First-principles data

| Formula | System | Functional | Remark | Result |
|---|---|---|---|---|
| amorphous HfO2 with 6.7 F per nm² | ligand transfer F* + SiHCl(CH3)2 → Cl* + SiHF(CH3)2, which hands Cl to a top Hf atom (originally bonded to 5 F and 1 O), 1.19 nm² cell | ωB97M-V//r²SCAN+rVV10 | r2SCAN+rVV10 missed its lab check on barriers; a higher saddle may lie on the way; one patch of a glass that a learned potential made; the barrier may be largely the molecule's release from another site; the surface is metastable, as it has a lower form | reaction barrier with respect to the adsorbed reactant 1.07 eV; transition-state energy relative to the separated reactants -0.01 eV; backward barrier from the adsorbed product state 0.81 eV; highest overall barrier between any state and a later state, with the desorption step counted 1.07 eV |
| Si(001)-(2×1):Cl with rebonded SB steps | reaction Si2H6(g) + Cl* → SiH3* + SiH3Cl(g) (exchange with a surface group; the two bonds swap partners) at a surface Si atom that is rebonded to a step, 4.73 nm² simulation cell | RPBE//r²SCAN+rVV10 | not checked against measurements | activation energy with respect to the adsorbed reactant 2.76 eV; transition-state energy relative to the separated reactants 3.04 eV |
| β-Si₃N₄(0001) with mixed NH₂ (6.0 per nm²) and NH (6.0 per nm²) termination | reaction N-H* + N-SiH3* → (N)2SiH2* + H2 (later ligand exchange; following N-H* + SiH3(NiPr2) → N-SiH3* + HNiPr2; the grafted Si is bonded to one NH of the surface), 1.50 nm² simulation cell | r²SCAN+rVV10 | this method missed its lab check on barriers | energy barrier 2.12 eV; backward barrier from the adsorbed products 2.12 eV |
| AlN(0001) with 3 OH + 1 H₂O per four top-layer Al atoms, one on each | etch step *Al + *OH + HF(g) + HF(g) → *Al-F + HF(g) + H2O(g) (HF turning OH into H2O, with a second HF as the proton's relay), lateral cell size: 1.00 nm² | r²SCAN+rVV10 | not checked against measurements; a higher saddle may lie on the way; other bonds change too; the polar slab has an unscreened field; the saddle covers only a later part of the step; the surface is metastable, as it has a lower form | reaction barrier measured from the adsorbed initial state 0.67 eV; transition-state energy relative to the separated reactants -1.05 eV; maximum energy increase from any state to any later state along the reaction path, counting desorption 1.37 eV |